LAK ΔSCF on r²SCAN geometries gives an O atom (neighbours Ga at 1.81 Å (which has 4 O), Ga at 1.89 Å (5 O), Ga at 1.96 Å (5 O); 2.74 Å from the defect) at an O vacancy holding one H (charge +1; as H on metal; the missing O was bonded to 3 Ga; nearest metals Ga at 1.9 Å, Ga at 2.0 Å, Ga at 2.1 Å, Ga at 3.0 Å and Ga at 3.5 Å) in amorphous GaZnO_x (Ga/Zn = 5/1) (remark: not checked against measurements; a learned potential made the glass; without the cell's charged background, about 0.2 eV higher per unit of positive charge) a core-level O 1s binding-energy shift (relative to its element's mean in the defect-free film) of -0.28 eV.
r²SCAN+rVV10 gives the reaction H(g) → H(surface) on H-covered Ru(10-10) at a coverage of 2.2 H atoms/nm², starting from the clean surface (lateral cell area of 0.92 nm²) (remark: this method missed its lab check; its electronic state is in doubt; r2SCAN+rVV10's magnetism here may be an artefact) a mean reaction energy (from zero up to this coverage) of -2.97 eV.